Computed values

At the PET-OMat-S (machine-learned potential) level, CuLaNi3Sc (P3m1) shows a transverse speed of sound in a polycrystal of 1.730 km/s and an elastic Debye temperature of 225.7 K.
At the MACE-MPA-0 (machine-learned potential) level, V3Mo2Sn (Cmmm) shows a transverse speed of sound in a polycrystal of 2.784 km/s and an elastic Debye temperature of 375.3 K.
At the PBEsol level, ordered CoPTe0.625Se0.375 (P1) shows a transverse speed of sound in a polycrystal of 3.776 km/s and an elastic Debye temperature of 497.6 K.
According to SevenNet-l3i5 (machine-learned potential), CoCu3MgY (R3m) has a transverse speed of sound in a polycrystal of 2.518 km/s and an elastic Debye temperature of 338.8 K.
At the SevenNet-0 (machine-learned potential) level, Cd2Sn2As3P (Fmm2) shows a transverse speed of sound in a polycrystal of 1.652 km/s and an elastic Debye temperature of 181.4 K.
At the MACE-MPA-0 (machine-learned potential) level, AuFe16Ir (C2/m) shows a transverse speed of sound in a polycrystal of 2.879 km/s and an elastic Debye temperature of 413.2 K.
According to SevenNet-0 (machine-learned potential), Cs2Ru4AsP3 (Amm2) has a transverse speed of sound in a polycrystal of 1.747 km/s and an elastic Debye temperature of 203.0 K.
According to PET-OMat-S (machine-learned potential), ordered Sr0.5Ca1.5AuP (Cm) has a transverse speed of sound in a polycrystal of 1.859 km/s and an elastic Debye temperature of 201.9 K.
According to PBEsol, KRbSe5 (Cm) has a transverse speed of sound in a polycrystal of 1.587 km/s and an elastic Debye temperature of 171.6 K.
At the PBEsol level, AgO3PSZn (P1) shows a transverse speed of sound in a polycrystal of 2.024 km/s and an elastic Debye temperature of 271.0 K.
At the PBEsol level, Al2CoFe4 (R-3m) shows a transverse speed of sound in a polycrystal of 3.664 km/s and an elastic Debye temperature of 542.8 K.
According to Stillinger-Weber (force field), ordered Cd0.2Hg0.8Se0.2S0.8 (P1) has a transverse speed of sound in a polycrystal of 1.883 km/s and an elastic Debye temperature of 213.0 K.
At the PBEsol level, CoIr4 (I4/m) shows a transverse speed of sound in a polycrystal of 3.201 km/s and an elastic Debye temperature of 445.4 K.
According to MACE-MPA-0 (machine-learned potential), Cu3NiSeTe3 (R3m) has a transverse speed of sound in a polycrystal of 1.222 km/s and an elastic Debye temperature of 139.8 K.
According to r²SCAN, Rb6Tl3AsP2 (C2) has a transverse speed of sound in a polycrystal of 1.254 km/s and an elastic Debye temperature of 123.5 K.
At the PBEsol level, ScIn3Ga4O12 (C2/m) shows a transverse speed of sound in a polycrystal of 3.512 km/s and an elastic Debye temperature of 520.1 K.